[rev-vdW-DF2] LiScF4 (R-3m) (remark: doubtful: it includes the strain energy of another functional's geometry): formation enthalpy = -3.60 eV/atom
[vdW-DF-cx] Mn3CoSi4 (R3) (remark: doubtful: it includes the strain energy of another functional's geometry): formation enthalpy = -0.52 eV/atom